initially bare W(110), then modified (added H: 7.1 per nm²), recoil ejection of H from the surface, kick along the outward normal to the H atom, which has 3 H-W bonds to the surface and is outermost, 0.85 nm² cell at 0 K | r2SCAN meta-GGA | mean length of its H–W bonds with the surface prior to the kick: 2.00 Å | q_Bader of the kicked H (before the kick): -0.42 e | pre-recoil average Bader net charge of the tungsten atoms bonded to it: 0.22 e